First-principles data

- VSiO3 (C2/c): r²SCAN (remark: not the ground state) unit-cell edge length a 9.498 angstrom, b 8.985 angstrom, cell length c 5.047 angstrom, mass per unit volume 3.989 g/cc, mean nearest-neighbour distance 1.715 angstrom, β (conventional cell) 100.9 deg
- La4Zn3Si5 (P-6m2): r²SCAN unit-cell edge length a 4.192 angstrom, cell length c 17.54 angstrom
- ordered In0.5Al0.5As0.25Sb0.75 (P1): HSE unit-cell edge length a 4.399 angstrom, b 7.639 angstrom, cell length c 7.651 angstrom
- A15 V3Co, Bi at the vanadium position, site fraction 1/24: r²SCAN unit-cell edge length a 4.655 angstrom, average distance from the dopant site to its 14 nearest neighbors 2.788 angstrom, volumetric strain based on volume per atom 2.578 %
- NbIrZn (P-62m), Ga at the Zn position, site fraction 1/9: r²SCAN unit-cell edge length a 7.401 angstrom, cell length c 2.896 angstrom, average distance from the dopant site to its 12 nearest neighbors 2.806 angstrom, volumetric strain based on volume per atom 0.186 %
- LaScP (I4/mmm): r²SCAN unit-cell edge length a 4.238 angstrom, cell length c 15.82 angstrom
- Hf2VPd2Ni2As4 (Pm): r²SCAN unit-cell edge length a 6.343 angstrom, b 3.842 angstrom, cell length c 7.344 angstrom
- MgCd4S3Se2 (Cm), Pb substituting for Cd (site 4 of 4), 1 in 16: HSE unit-cell edge length a 21.93 angstrom, b 4.239 angstrom, cell length c 5.973 angstrom, average distance from the dopant site to its 4 nearest neighbors 2.838 angstrom, volumetric strain based on volume per atom 1.717 %
- UCo4B (P6/mmm), S at the B position, 16.7% S doping: GGA-PBEsol (remark: doubtful) unit-cell edge length a 4.816 angstrom, cell length c 6.921 angstrom, average distance from the dopant site to its 6 nearest neighbors 2.108 angstrom, volumetric strain based on volume per atom 1.720 %
- L12 AuCu3, Cr at the Au position, site fraction 1/8: GGA-PBEsol unit-cell edge length a 3.705 angstrom, average distance from the dopant site to its 12 nearest neighbors 2.583 angstrom, volumetric strain based on volume per atom -0.776 %
- AgInSe2 (silver indium selenide) (R-3m), Cu at the Ag position, site fraction 1/7: GGA-PBEsol unit-cell edge length a 3.932 angstrom, cell length c 19.16 angstrom, average distance from the dopant site to its 6 nearest neighbors 2.662 angstrom, volumetric strain based on volume per atom -1.345 %
- 2H-silver, Cu at a substitutional site, site fraction 1/36: r²SCAN unit-cell edge length a 2.892 angstrom, cell length c 4.752 angstrom, average distance from the dopant site to its 12 nearest neighbors 2.857 angstrom, volumetric strain based on volume per atom -0.793 %
- Hf2N (Pnnm): r²SCAN unit-cell edge length a 5.183 angstrom, b 5.491 angstrom, cell length c 3.229 angstrom, mass per unit volume 13.41 g/cc, mean nearest-neighbour distance 2.233 angstrom, smallest interatomic separation 2.233 angstrom
- Pd2Ni5 (R-3m), Co at the Ni position (site 1 of 3), 5% Co doping: GGA-PBEsol unit-cell edge length a 2.581 angstrom, cell length c 42.97 angstrom, average distance from the dopant site to its 12 nearest neighbors 2.545 angstrom, volumetric strain based on volume per atom 0.064 %
- ordered In0.6Ga0.4Te (C2/m), Zn at the Ga position, site fraction 1/6: GGA-PBEsol unit-cell edge length a 7.352 angstrom, b 4.248 angstrom, cell length c 17.54 angstrom, average distance from the dopant site to its 6 nearest neighbors 2.887 angstrom, volumetric strain based on volume per atom -0.564 %
- CsKIn2Pb2 (P4mm): r²SCAN unit-cell edge length a 4.979 angstrom, cell length c 9.308 angstrom